Simulation summary

La3GaC (space group Pm-3m)
functional: PBEsol
electronic density of states near the Fermi level (within about 0.2 eV): 0.789 states/eV per atom
Hill-averaged shear modulus GH: 34.16 GPa
Hill Young's modulus EH: 86.12 GPa
elastic tensor component C11: 112.5 GPa
elastic tensor component C12: 33.70 GPa
elastic tensor component C44: 31.04 GPa